Computed values

rev-vdW-DF2 run on α-cristobalite SiO2(101) with 4.9 single silanols per nm², band of the O-H stretch of hydrogen-bonded OH bonded to Hf and Si (one mode per cell) at the reacting site before the step O-HfBr3* + H → O-HfBr2* + HBr (earlier: HfBr4 binds at O-H and loses Br as HBr), 1.6 nm² cell (remark: such values missed their lab check in r2SCAN+rVV10) finished: vibrational frequency in the harmonic approximation = 3368 cm⁻¹